Simulation summary

The etch step (*O)2Si(OH)2 + HF(g) + NH3(g) → (*O)SiF(OH)2 + *OH + NH3(g) (HF breaking the Si-O back bond, with NH3 as the proton's relay) on hydroxylated low-quartz SiO2(0001) with 9.7 geminal Si-OH per nm² (1.44 nm^2 surface supercell) was studied in rev-vdW-DF2//r2SCAN+rVV10 (remark: not checked against measurements; a better way to the gas may need less), where its desorption energy of the gaseous reaction product equals 0.56 eV.

The ligand transfer F* + SiCl2(CH3)2 → Cl* + SiFCl(CH3)2, which hands Cl to a top Hf atom (originally bonded to 5 F and 3 O) on fluorinated (-111)-oriented slab of monoclinic HfO2 with 18.3 × 10¹⁴ fluorine atoms per cm² (1.31 nm^2 surface supercell) was studied in r2SCAN+rVV10 (remark: not checked against measurements; includes a rearrangement after desorption; the ligand ends on another atom; the starting site has a lower form; the surface is metastable, as it has a lower form), where its desorption energy of the gaseous reaction product equals -0.64 eV.